Calculated properties

Hf<sub>3</sub>Rh<sub>6</sub>Zn<sub>2</sub>Ga (Immm, #71)
functional: HSE12
calculated energy band gap: 0.00 eV